Mn4Co3Ni [P4/mmm] | r²SCAN+rVV10 (remark: doubtful: it includes the strain energy of another functional's geometry) | formation energy: -0.22 eV per atom
BaIrGe [P4/nmm] | r2SCAN | formation energy: -0.67 eV per atom
Ag4SnSb [P4/mmm] | MS1 (remark: doubtful: it includes the strain energy of another functional's geometry) | formation energy: 0.02 eV per atom
Sr2Pd [I4/mcm] | r²SCAN+SOC (remark: doubtful: it includes the strain energy of another functional's geometry) | formation energy: -0.40 eV per atom
Ti3WO8 [P2] | PBEsol | formation energy: -2.81 eV per atom
BaMnPtO6 [P312] | r²SCAN+rVV10 | formation energy: -1.65 eV per atom
TiMoC2 [R-3m] | BEEF-vdW (remark: doubtful: it includes the strain energy of another functional's geometry) | formation energy: -0.48 eV per atom
Ba2SrReO6 [I4/m] | MACE-MPA-0 (machine-learned potential) | formation energy: -2.59 eV per atom
Nb4InTe4Se4 [F-43m] | r²SCAN+D3(BJ)-ATM (remark: doubtful: it includes the strain energy of another functional's geometry) | formation energy: -0.75 eV per atom
CaFe2C2 [Fddd] | PBEsol | formation energy: -0.24 eV per atom
SrHg3 [P63/mmc] | PET-OMat-S (machine-learned potential) | formation energy: -0.43 eV per atom
Sc3Pd2Al3Si [P-62m] | BLYP (remark: doubtful: it includes the strain energy of another functional's geometry) | formation energy: -0.73 eV per atom
TaNb2Mo8 [C2/m] | PBEsol | formation energy: -0.10 eV per atom
ordered SrTa0.5Nb0.5O3 [Fm-3m] | mBEEF | formation energy: -3.07 eV per atom
SrPtZn [P4/nmm] | GAM (remark: doubtful: it includes the strain energy of another functional's geometry) | formation energy: -0.34 eV per atom
Ni3Sn [I4/mmm] | PBEsol | formation energy: -0.20 eV per atom [lab value: Ni3Sn (MgCd3 type, P63/mmc): formation enthalpy -24.6 kcal/mol (298 K)]
Zr3Ir2RhIn3 [P-62m] | PBEsol | formation energy: -0.67 eV per atom
Ta2Te3 [P21/m] | PET-OMat-S (machine-learned potential) (remark: doubtful: it includes the strain energy of another functional's geometry) | formation energy: -0.30 eV per atom
KRb4AuO2Te [P4/mmm] | HSE06 | formation energy: -1.04 eV per atom
TiAlV2C4 [C2/m] | HSE06 (remark: doubtful: it includes the strain energy of another functional's geometry) | formation energy: -0.43 eV per atom
InAlPSb [P3m1] | PBEsol | formation energy: -0.12 eV per atom
HfMn2Pt9 [P4/mmm] | r2SCAN | formation energy: -0.73 eV per atom
BaTiRhP2 [I-4m2] | PET-MAD-S 1.6 (machine-learned potential) | formation energy: -1.26 eV per atom
Ti4RuPd [P4/mmm] | OFR2 (remark: doubtful: it includes the strain energy of another functional's geometry) | formation energy: -0.49 eV per atom